crystal & space group & system & method & ground-state Bader charge of Zr [e] & shift in the QTAIM atomic charge of Zr from its value in the defect-free crystal [e] \\
\hline
monoclinic ZrO$_{2}$ & P2$_{1}$/c, monoclinic & hafnium atom occupying a zirconium lattice site adjacent to an interstitial hydrogen atom, charge -1, atom: Zr with 1 H at 2.00 Å and 7 O at 2.07 to 2.36 Å, 2.0 Å from the defect & DFT (r2SCAN) & 2.58 & -0.08 \\